Formula  Space group  System  Functional  Remark  Result  lab value
tetragonal LiCd2ScTe4  I-42m, no. 121  -  GGA-PBEsol  -  GH 8.30 GPa; Hill-averaged Young's modulus 22.93 GPa; single-crystal elastic constant C11 40.28 GPa; single-crystal elastic constant C12 29.04 GPa; single-crystal elastic constant C13 28.04 GPa  -
monoclinic Nb2GaCl6  C2/m, no. 12  -  r2SCAN+rVV10  -  ΔEf -1.4 eV/atom  -
orthorhombic Cs2Li2HfS4  C222, no. 21  -  HSE  -  volume per atom 29 Å^3/atom  -
tetragonal AgCuZnSiTe4  I-4, no. 82  -  GGA-PBEsol  -  volume per atom 28 Å^3/atom  -
tetragonal CaCuAsF  P4/nmm, no. 129  uniaxial strain ε = -0.5% along [100]  r2SCAN+D3(BJ)  -  volume per atom 16 Å^3/atom  -
Ta3TeSe5  Cm  -  rVV10  -  volume per atom 24 Å^3/atom  -
alpha-B2O3  -  -  WC  -  calculated band gap Eg 6.4 eV  band gap = 9.0 eV (α, hexagonal)
orthorhombic IrFeZn6  Pmm2, no. 25  -  r2SCAN+rVV10  not the ground state  net magnetization 0.3 μB per atom  -
orthorhombic Ge2Te3  Pnma, no. 62  -  r2SCAN+rVV10  -  volume per atom 31 Å^3/atom  -
La2STeH2  P-3m1  -  evGW0@r2SCAN  -  calculated Eg (direct) 3.256 eV  -
trigonal CsZnBiBr6  P-31c, no. 163  -  PET-MAD-S 1.6 (machine-learned potential)  -  GH 5.57 GPa; Hill-averaged Young's modulus 15.12 GPa; single-crystal elastic constant C11 28.81 GPa; single-crystal elastic constant C12 15.74 GPa; single-crystal elastic constant C13 12.91 GPa; single-crystal elastic constant C33 21.02 GPa  -
tetragonal Ni3Pd  I4/mmm, no. 139  -  MACE-MPA-0 (machine-learned potential)  -  ΔEf 0.0 eV/atom  -